Simulation summary

vdW-DF-cx predicts that Cu4SiGeSe6 in Cm (remark: doubtful: it includes the strain energy of another functional's geometry) has an energy of mixing ΔE_mix (reference states: Cu2SiSe3 and Cu2GeSe3, both in space group Cmc21) of 0.072 meV per atom.